Calculated properties

crystal & space group & functional & result \\
\hline
trigonal calcium bromide & P-3m1 & hybrid DFT (HSE06) & theoretical Eg 5.8 eV \\
trigonal CaY2BiPo2 & P-3m1 & r2SCAN+rVV10 & net magnetization 0.0 Bohr magnetons per atom \\
B1 cesium chloride & - & r2SCAN+rVV10 & net magnetization 0.0 Bohr magnetons per atom \\
hexagonal BaAuSi & P-6m2 & DFT (r2SCAN) & net magnetization 0.0 Bohr magnetons per atom \\
AgSbP14 & Pnma & DFT (r2SCAN) & net magnetization 0.0 Bohr magnetons per atom \\
K2MgGeI6 & R3 & r2SCAN+rVV10 & D_calc 4.08 g/cm3; E_hull (compound itself excluded from the hull) 58 meV per atom; cohesion energy 2.72 eV/atom \\
Sr2SiP4 & I-42d & r2SCAN+rVV10 with independent particles and HSE06's gap & independent-particle electronic dielectric constant 8.77; variation of the optical absorption onset with polarisation 0.28 eV; photovoltaic efficiency limit for an absorber thickness of 500 nm 27.2 %; abs. coeff. (589 nm) 6.68 per μm \\
rhombohedral Cs2RbCu3P2 & R-3m & DFT (r2SCAN) & theoretical Eg 1.4 eV \\
CsPd5AlTe2 & P4/mmm & r2SCAN+rVV10 & formation energy from the elements -0.7 eV/atom \\
orthorhombic MgZnAl2 & Cmcm & DFT-PBEsol & D_calc 3.42 g/cm3; electronic density of states at the Fermi level N(EF) 0.35 per eV per atom \\
rhombohedral NaCu3O2 & R-3m & DFT (r2SCAN) & high-frequency dielectric constant ε∞ 5.43; min. optical phonon freq. 75 cm-1; highest Γ-point phonon frequency including LO–TO splitting 674 cm-1; Na vibrational wavenumber (in phase with its own images) 204 cm-1 \\
orthorhombic Pb2ScF7 & Immm & r2SCAN, of the electrons alone, at long wavelengths & refraction index 1.839; optical birefringence 0.027 \\
monoclinic RaBaN2H2 & P21/m & DFT (r2SCAN) & D_calc 5.83 g/cm3; E_hull (compound itself excluded from the hull) 7 meV per atom; cohesion energy 3.62 eV/atom \\
WFeSi & F-43m & DFT (r2SCAN) & D_calc 10.62 g/cm3; cohesion energy 5.93 eV/atom \\
monoclinic Na3Sc(BO3)2 & P21/c & G0W0 from r2SCAN & minimum over k of Ec(k) − Ev(k) in r2SCAN-based G0W0 6.66 eV; Eg,dir − Eg (G0W0 on r2SCAN) 0.00 eV \\
rhombohedral K4CdSb2 & R-3m & DFT (r2SCAN) & high-frequency dielectric constant ε∞ 4.86 \\